Simulation summary

compound & symmetry & case & method & remark & result \\
\hline
HfO$_2$(-111) in the monoclinic phase, hydroxylated, with 2.3 atop and 2.3 bridge-site OH per nm² and 1.5 OH per nm² exchanged for Br & - & reaction OH(surface) + HBr(g) → Br(surface) + H2O(g), surface unit cell of 1.31 nm² & HSE06//r2SCAN+rVV10 & not checked against measurements & integral reaction energy at this coverage, averaged from zero coverage -0.57 eV; mean ΔE$_{rxn}$ from 0.8 nm⁻² up to this coverage -0.63 eV \\
gaseous W(O)H & - & name: hydridooxotungsten & binary-encounter-Bethe (BEB) theory on Hartree-Fock orbitals with an ωB97M-V threshold & not checked against measurements; Hartree-Fock's electronic state may differ from DFT's & peak electron-impact TICS 6.67 Å²; incident electron energy at maximum ionization cross section 75 eV \\
MgO (bulk) & Fm-3m & etch reaction MgO(s) + 2 HCl(g) + 2 PMe3(g) → MgCl2(PMe3)2(g) + H2O(g) & RPBE//r2SCAN+rVV10 & only r2SCAN+rVV10 has a lab check's verdict & overall reaction energy per removed atom -0.90 eV \\
Al at the Σ3 (111)[1-10] symmetric tilt grain boundary in bcc Mo & - & substituting for Mo, 5.82 solute atoms per nm² & r2SCAN + Landauer transport & this method missed its lab check on pure metals' clean boundaries; may not be converged & solute contribution to the specific grain boundary resistance 0.602 fΩ m²; RA product 1.39 fΩ m²; average electron reflection coefficient 62.7 %; Landauer conductance per unit area 0.4516 ×10¹⁵ S/m² \\
c-boron nitride & - & arsenic-for-boron substitution, charge state +1, 1 unpaired electron, free-carrier scattering neglected, defect concentration 1 × 10²⁰ cm⁻³ & r2SCAN + T-matrix and Boltzmann transport & this method missed its lab check on dopants that give free carriers; the defect's scattering is probably a little low; leaves out scattering by the defect's spin or reorientation & reduction in lattice thermal conductivity at 300 K 63 %; defect contribution to the thermal resistivity at 300 K 2.1 m K/kW \\
the transition state of the gas-phase ligand exchange Mo(CH2CHCH2)Cp(CO)2 + AlCl3 → MoCpCl(CO)2 + Al(CH2CHCH2)Cl2 & - & singlet path, step 1 of 2 & ωB97X-D3(BJ) & - & abs(ν$_{imag}$) 142 cm-1; overall charge on the first reactant's atoms by Hirshfeld (stockholder) partitioning 0.43 e \\
2H-molybdenum diselenide & #194 & boron-for-molybdenum substitution, under the most favourable growth conditions for the dopant, Δμ_B = -0.44 eV and Δμ_Mo = -2.2 eV relative to the elemental phases & r2SCAN+rVV10 with HSE06 band edges & not converged with the cell's size; not checked against measurements & defect formation energy of the +1 charge state for E$_F$ at the valence band edge 3.13 eV \\
isolated neutral Ar–Ru atom pair & - & lowest state identified, spin-unrestricted SCF & scalar-relativistic r2SCAN & - & twice the total spin projection (2S_z) at 0.7 Å 0.00; twice the total spin projection (2S_z) at 0.8 Å 0.00; twice the total spin projection (2S_z) at 0.9 Å 0.00; twice the total spin projection (2S_z) at 1 Å 2; twice the total spin projection (2S_z) at 1.1 Å 2; twice the total spin projection (2S_z) at 1.2 Å 2 \\
MoNI adsorbate on the mixed molybdenum/nitrogen termination of beta-Mo$_2$N(001) & - & - & r2SCAN+rVV10//rev-vdW-DF2 & the same calculation in rev-vdW-DF2 missed its lab check & energy of formation from Mo(s), HI(g), NH$_3$(g) and H$_2$(g) -1.56 eV \\
pseudomorphic Os on Ir(111) & - & - & rev-vdW-DF2 & the same calculation in r2SCAN+rVV10 missed its lab check on wetting & ΔE per atom for adding monolayer 1 from unstrained bulk metal (< 0 for wetting) 0.37 eV; formation energy per atom of monolayer 2 relative to the unstrained bulk metal -0.13 eV; formation energy per atom of monolayer 3 relative to the unstrained bulk metal -0.01 eV; change in surface free energy from the first ML at 0 K, with the metal chemical potential set to the bulk metal 0.92 J/m2; E$_b$ per atom at 1 ML vs. free atoms (positive = bound) 8.34 eV; energy per atom to bury the first monolayer beneath the top substrate layer -0.38 eV \\
wurtzite gallium(III) nitride & #186 & platinum-for-gallium substitution, M$_{tot}$ = 2 μ_B at q = +1, M$_{tot}$ = 3 μ_B at q = 0 & HSE06 & - & E(+/0) - E$_{VBM}$ 1.01 eV; E$_{CBM}$ - E(+/0) 2.20 eV \\
4-atom Cu nanocluster on adsorbate-free beta-Si$_3$N$_4$(0001) & - & most stable structure located, not reacted with the substrate & PBEsol & the same calculation in r2SCAN+rVV10 missed its lab check; the surface is metastable, as it has a lower form & average adatom–adatom binding energy per atom of the cluster, isolated-adatom reference (positive = attractive) 0.20 eV; dissociation energy for loss of one atom as an isolated adatom 0.54 eV; formation energy per atom relative to the bulk metal 0.27 eV; mean adsorption energy per atom relative to free atoms (positive = exothermic) 3.81 eV; reaction energy for dissociation into adsorbed fragments of 2 and 2 atoms 0.36 eV \\